Task: estimate the r²SCAN+rVV10 result for the reaction Ge-O-H* + LaCp3 → Ge-O-La(C5H5)2* + CpH (next cycle's ligand exchange; following O-H* + GeCl4 → O-GeCl3* + HCl and then O-GeCl3* + H2O → O-GeCl2(OH)* + HCl and then O-GeCl2(OH)* + H2O → O-GeCl(OH)2* + HCl and then O-GeCl(OH)2* + H2O → O-Ge(OH)3* + HCl; the grafted Ge is bonded to one O of the surface) on α-cristobalite SiO2(101) with 4.9 single silanols per nm² (1.63 nm² cell).
Answer: slab HOMO energy vs. vacuum before reaction -8.07 eV, vacuum-aligned lowest empty level of the slab before the surface reaction -1.61 eV and change in outward dipole moment per cell from the initial surface to the transition state 0.63 e Å